DFT results

r2SCAN meta-GGA run on interfacial Ru replacing Ni in the CSL-matched NiAl(110)/AlN(000-1) interface with N-terminated wurtzite AlN, one solute atom per 0.93 nm², matched at 8:11 surface cells, rotated by 12.4°, AlN strained by 3.7% and -2.7% (remark: this method missed its lab check; an idealized interface, with no sites tried inside the AlN; the conductor would break within itself first) finished: change in Griffith work of interfacial separation per solute atom (Rice-Wang, negative if embrittling), solute on the NiAl fracture surface = 0.26 eV, change in ideal work of separation per unit area on solute segregation, solute remaining on the NiAl surface = 0.04 J/m^2
r2SCAN meta-GGA run on Ta segregated to the coincidence interface between Cu(111) and Ti(0001), one solute atom per 0.66 nm², matched at 4:3 surface cells, rotated by 30°, Ti strained by -0.6% and -0.6% (remark: this method missed its lab check; an idealized interface, with no sites tried inside the Ti; the conductor would break within itself first) finished: Rice-Wang change in work of separation per solute atom, solute on the Cu fracture surface (negative if embrittling) = 0.39 eV, change in work of separation per unit area (solute on the Cu fracture surface) = 0.09 J/m^2
DFT (PBEsol) run on substitutional Ti on the Sc sublattice at the Al3Sc(111)/Si-terminated 3C-SiC(111) coincidence interface, one solute atom per 1.16 nm², matched at 4:13 surface cells, rotated by 13.9°, SiC strained by 4.1% and 4.1% (remark: the same calculation in r2SCAN missed its lab check; an idealized interface, with no sites tried inside the SiC; the conductor would break within itself first; includes a transfer of charge that parted faces wouldn't have) finished: change in Griffith work of interfacial separation per solute atom (Rice-Wang, negative if embrittling), solute on the SiC fracture surface = 2.51 eV
RPBE+D4 run on Ru-for-Si substitutional defect at the coincidence heterointerface between C54 TiSi2(001) and two stacked graphene sheets, one solute atom per 0.59 nm², matched at 1:4 surface cells, rotated by 0.1°, graphene strained by -2.8% and -3.4%, with a the shortest axis and c the longest (remark: the same calculation in r2SCAN missed its lab check; an idealized interface, with no sites tried inside the graphene; may depend strongly on the coverage; the fracture surfaces are metastable) finished: change in Griffith work of interfacial separation per solute atom (Rice-Wang, negative if embrittling), solute on the TiSi2 fracture surface = -0.23 eV
RPBE run on Zn segregated at the Σ9 (114)[1-10] symmetric tilt grain boundary in fcc Rh, one solute atom per 1.23 nm² (remark: only its sign in r2SCAN was checked against measurements; the fracture surfaces are metastable) finished: Rice-Wang change in work of separation per solute atom, solute left in its as-cleaved position (negative if embrittling) = -0.03 eV
r2SCAN meta-GGA run on Bi at the Σ9 (111)/(-1-15)[1-10] asymmetric tilt grain boundary in fcc Cu, one solute atom per 1.00 nm² (remark: only its sign was checked against measurements) finished: Rice-Wang change in work of separation per solute atom, solute at its most stable site on either fracture surface (negative if embrittling) = -2.09 eV, solute-induced change in work of separation, with the solute at its most stable site on either fracture surface = -0.34 J/m^2
r2SCAN+rVV10 run on Co at the coincidence interface of Ir(111) with two sheets of graphene, one solute atom per 0.83 nm², matched at 13:16 surface cells, rotated by 13.9°, graphene strained by -0.5% and -0.5% (remark: the same calculation in r2SCAN missed its lab check; an idealized interface, with no sites tried inside the graphene) finished: segregation-induced change in the ideal work of separation per solute atom left on the graphene side (Rice-Wang, negative = embrittling) = 4.19 eV, per-area change in the work of separation for a solute on the graphene fracture surface = 0.81 J/m^2
r2SCAN meta-GGA run on interfacial Nb in the Mo(110)/N-TaN(0001) coincidence interface (N-terminated TaN, WC structure type), one solute atom per 1.05 nm², matched at 15:14 surface cells, rotated by 0.4°, TaN strained by 1.4% and -0.7% (remark: this method missed its lab check; an idealized interface, with no sites tried inside the TaN; the fracture surfaces are metastable) finished: Rice-Wang change in work of separation per solute atom, solute on the Mo fracture surface (negative if embrittling) = 0.46 eV, change in work of separation per unit area (solute on the Mo fracture surface) = 0.07 J/m^2